Simulation summary

| Compound | Symmetry | Theory | Result |
|---|---|---|---|
| (312) Hf2Co surface | I4/mcm, tetragonal | r²SCAN | surface energy σ 2.1 J m-2 |
| Ca3Ag2Zn2P4 | P-3m1 | HSE06 | theoretical energy band gap 0.1 eV |
| MgTe | F-43m | r2SCAN's bands fitted to HSE06's (with spin-orbit coupling) | input bandgap (HSE06+SOC) 2.99 eV |
| Th5Rh2 | C2/c, monoclinic | isotropic Eliashberg theory in r2SCAN | superconducting critical temperature Tc (isotropic Migdal–Eliashberg, r2SCAN) 4.2 K |